## SnO₂(110) on a tetragonal GeO₂(100) substrate
r²SCAN+rVV10 results
ideal work of separation: 1.39 J/m²
d_min (film–substrate): 1.83 angstrom
interfacial dipole: -0.38 eV

## CoGe₂(201) on a rhombohedral LaAlO₃(10-14) substrate
r²SCAN+rVV10 results
remark: this method failed a lab check: work of separation
ideal work of separation: 0.82 J/m²

## 1L MoSe₂ supported on 1T-TaSe₂
r²SCAN+rVV10 results
unrelaxed W_sep: 0.293 J/m²
vertical separation d_z at the interface: 3.449 angstrom
work function Φ of the contact: 4.826 eV

## β-Ga₂O₃/β-Al₀.₇₅In₀.₅Ga₀.₇₅O₃ heterojunction on β-Ga₂O₃(−201)
a dielectric-dependent hybrid with spin–orbit coupling results
ΔE_c (β-Al₀.₇₅In₀.₅Ga₀.₇₅O₃ relative to β-Ga₂O₃): 0.180 eV
calculated E_g(β-Ga₂O₃): 5.050 eV
calculated E_g(β-Al₀.₇₅In₀.₅Ga₀.₇₅O₃): 4.969 eV

## crystalline NiW/a-ZrO₂, with 7 interfacial O atoms per nm²
r²SCAN with HSE06 band edges results
remark: a learned potential made the glass; doubtful
hole injection barrier: 3.313 eV

## substitutional S on the Si site at the TiSi(001)/Si(111) interface, 0.49 × 10¹⁴ atoms per square centimeter
DFT-r2SCAN results
remark: the contact is strongly strained; an idealized interface; this method failed its lab check
dopant segregation energy (interface minus Si bulk): -2.59 eV
segregation energy from bulk TiSi: -1.12 eV

## CoSi₂(110) on a SrTa₂O₆(001) substrate
r²SCAN+rVV10 results
d_min (film–substrate): 1.69 angstrom
interfacial dipole: 1.50 eV

## CoGa(110) on a Mg₃NF₃(100) substrate
r²SCAN+rVV10 results
remark: this method failed a lab check: work of separation
ideal work of separation: 0.95 J/m²

## 1L SnS supported on As(0001)
r²SCAN+rVV10 results
unrelaxed W_sep: 0.337 J/m²
vertical separation d_z at the interface: 3.175 angstrom
work function Φ of the contact: 4.352 eV
E_vac(with sheet) − E_vac(without sheet): -0.107 eV

## NbAu₂(11-20) on top of Ba₃As₁₄(010)
r²SCAN+rVV10 with HSE06 band edges results
remark: this method failed a lab check: a barrier's change between two metals on one substrate
electron injection barrier: 1.15 eV
hole injection barrier: 0.61 eV

## hexagonal MoTe₂(0001)/GeS(100) interface
r²SCAN+rVV10 with HSE06 band edges results
ΔE_v (MoTe₂ relative to GeS): 0.00 eV
ΔE_c (MoTe₂ relative to GeS): -0.48 eV

## substitutional Y on the Ti site at the C49-TiSi₂(131)/Si(111) interface, 1.3 × 10¹⁴ atoms per square centimeter
DFT-HSE06 results
remark: an idealized interface; the same calculation in r2SCAN failed its lab check
difference in dopant formation energy, interface minus bulk C49-TiSi₂: -1.61 eV
change in n-type Schottky barrier height (doped − undoped): -0.12 eV

## Zn substituting for Al or Ga at the AlN/GaN(0001) interface, 2.85 × 10¹⁴ atoms per square centimeter
DFT-r2SCAN results
ΔE (substituting for Ga in bulk GaN, relative to the main interface site): 0.05 eV
E(Ga site, 5th atomic layer of GaN) − E(main interface site): 0.02 eV
energy relative to the main interface site (Ga site, third atomic layer of GaN): 0.01 eV
energy change on moving the impurity from the main interface site to the Ga site in the first atomic layer of GaN: 0.00 eV
E(Al site, 2nd AlN atomic layer) − E(main interface site): 0.07 eV
ΔE (substituting for Al in bulk AlN, relative to the main interface site): 0.26 eV

## LuPd(110) on top of hexagonal Si₃N₄(10-10)
r²SCAN+rVV10 with HSE06 band edges results
remark: this method failed a lab check: a barrier's change between two metals on one substrate
electron injection barrier: 3.42 eV
hole injection barrier: 2.37 eV

## Ia-3 Mg3P2(100) on Pnnm OsAs2(101)
r²SCAN+rVV10 results
ideal work of separation: 1.74 J/m²
d_min (film–substrate): 2.25 angstrom
interfacial dipole: -0.58 eV

## Pm-3n W(111) on Fm-3m Ir(111)
r²SCAN+rVV10 results
ideal work of separation: 6.26 J/m²
d_min (film–substrate): 2.54 angstrom
Φ(W) − Φ(Ir): -1.14 eV